r²SCAN ΔSCF on r²SCAN+rVV10 geometries run on hydroxylated (0001) surface of hexagonal La2O3 with 10.0 OH groups per nm², surface O atom (bonded to H and 2 La, and to Zr of the adsorbate; donating an H bond to O; 0.1 Å below the adsorbate-free surface's top heavy atom) beside the adsorbed product of the step O-H* + O-Zr(C5H5)(NMe2)2* → (O)2Zr(C5H5)(NMe2)* + HNMe2 (earlier: ZrCp(NMe2)3 binds at O-H and loses NMe2 as HNMe2), adsorbed at an areal density of 0.83/nm² (remark: its lab check passed, but had no case like this; one of several forms of this termination; the surface is metastable, as it has a lower form; the product may have lower forms; a little less sure, as it converged slowly) finished: E_B(O 1s) (adsorbate-free surface E_vac = 0, calibrated to one experimental line) = 534.63 eV
TASK run on O vacancy close to the o-Hf0.5Zr0.5O2(100)/a-Al2O3 heterointerface, at a depth of 3.4 Å in amorphous Al2O3 from interface 1, 3-fold coordinated by Al (remark: one site in one model; a metastable level in HSE06; the same calculation in HSE06 missed its lab check) finished: E(+1/0) − E_v, orthorhombic Hf0.5Zr0.5O2 = 3.63 eV
r²SCAN ΔSCF run on amorphous Ga-Zn-O with Ga:Zn = 5:1, O atom (neighbours Ga at 1.85 Å (which has 4 O), Ga at 1.87 Å (4 O), Zn at 2.00 Å (4 O); 2.5 Å from the defect) at an O vacancy holding one H (charge +1; as H on metal; the missing O was bonded to 2 Ga and 1 Zn; nearest metals Ga at 1.7 Å, Zn at 2.0 Å, Ga at 2.5 Å, Ga at 2.8 Å and Ga at 3.2 Å) (remark: not checked against measurements; a learned potential made the glass; without the cell's charged background, about 0.2 eV higher per unit of positive charge) finished: ΔE_B(O 1s) with respect to the pristine-film O average = 0.40 eV
TASK on r²SCAN+rVV10 geometries run on HfS2 (P-3m1) with Cl on 2.08% of the S sites (6.2×10²⁰ cm⁻³), bulk layered crystal, periodic array of neutral dopants, at the undoped r2SCAN+rVV10 lattice, no spin-orbit coupling (remark: not checked against measurements) finished: Fermi energy measured from the bottom of the conduction band in the dopant-free host with as many added electrons and a uniform neutralizing background = 0.113 eV
r²SCAN+rVV10 run on HCOOH on hydroxylated β-Ga2O3(010) with 5.8 nm⁻² terminal and 5.8 nm⁻² bridging OH, adsorbed as the whole molecule, 0.73 per square nanometre (remark: partly dissociated, with a bond stretched by over 18%; at best metastable, as a reacted form is lower in r2SCAN+rVV10) finished: net QTAIM charge of the adsorbate = -0.03 e, adsorbate-induced shift of the vacuum level = 0.03 eV
PBE0-D3(BJ)//ωB97X-D3(BJ) run on the gas-phase dissociation TeCl(NEt2) → Te(NEt2) + Cl (remark: not checked against measurements) finished: bond dissociation energy at 0 K = 2.75 eV
r2SCAN meta-GGA run on Zn2SnO4 (space group P4122), Ir on Zn's site, on the 4a site with 6 O neighbours at a mean 2.13 Å finished: Bader charge of the Ir atom in charge state +3 = 1.96 e, Bader charge of the Ir atom in charge state +2 = 1.73 e, Bader charge of the Ir atom in charge state +1 = 1.38 e
HSE06 on r²SCAN geometries run on amorphous In-Ga-Zn oxide (In:Ga:Zn = 1:4:1), O atom (bonded to 1 In, 2 Ga and 1 Zn; 2.82 Å from the defect) at interstitial H (charge -1; as H on metal; nearest metals In at 1.9 Å, In at 2.1 Å, Ga at 2.8 Å, In at 3.0 Å and Ga at 3.0 Å) (remark: such values missed their lab check; a learned potential made the glass; usually not the lowest form at this charge; the sign means little, as η is near 1) finished: ¹⁷O quadrupole coupling constant (C_Q) = -3.24 MHz
r2SCAN meta-GGA run on amorphous In-Zn-O with In:Zn = 1:2, Zn atom (with a share of the trapped electrons; neighbours O at 1.92 and 1.99 Å; nearest metal Zn at 2.43 Å; 4.69 Å from the defect) at interstitial H (charge -1; as a hydroxyl; nearest metals Zn at 2.5 Å, Zn at 2.5 Å, In at 2.7 Å, In at 2.9 Å and Zn at 3.0 Å) (remark: not checked against measurements; a learned potential made the glass; it may ionize in a larger cell; metals trap two of the electrons, and in HSE06 such forms are almost never as stable as charge +1; includes a lasting rearrangement of the glass; without the cell's charged background, about 0.2 eV higher per unit of positive charge; with the core hole its sign may differ) finished: ΔE_B(Zn 1s, initial state) with respect to the pristine-film Zn average = 1.24 eV, Zn 1s binding energy shift in the initial-state approximation, relative to the same atom without the defect = 0.48 eV
r2SCAN meta-GGA run on GaAs, (As_Ga–C_As) defect complex, charge +1, atom: Ga with 1 C at 2.12 Å and 3 As at 2.50 to 2.52 Å, 2.1 Å from the defect finished: net Bader charge on Ga in the ground state = 0.80 e, Ga Bader charge variation ΔQ with respect to the perfect lattice = 0.13 e
LAK on r²SCAN geometries run on amorphous In-Ga-Zn-O (In:Ga:Zn = 3:2:1), O atom (bonded to 2 Ga and 1 Zn; to 1 In, 2 Ga and 1 Zn without the defect; 3.15 Å from the defect) at an O vacancy holding one H (charge -1; as H on metal; the missing O was bonded to 2 In and 2 Ga; nearest metals Ga at 1.6 Å, In at 2.1 Å, Ga at 2.2 Å, In at 2.8 Å and Zn at 3.4 Å) (remark: such values missed their lab check; a learned potential made the glass; it may ionize in a larger cell; metals trap two of the electrons, and in HSE06 such forms are almost never as stable as charge +1; the sign means little, as η is near 1) finished: ¹⁷O quadrupole coupling constant (C_Q) = 3.47 MHz
DD-PBE0 on HSE06 geometries run on 4H-SiC, (Sc_Si–F_i) defect complex, 4H polytype, charge -1, spin 1/2, on the quasi-cubic site of Si, about C1 symmetry, nucleus: Si with 4 C at 1.81 to 1.88 Å, 1.81 Å from the atom with the most spin (remark: this charge is never the stable one; the isotropic part lacks core polarization) finished: Fermi-contact hyperfine coupling a for silicon-29 = 26.6 MHz, silicon-29 dipolar hyperfine coupling constant (A∥ − A_iso)/2 = -1.87 MHz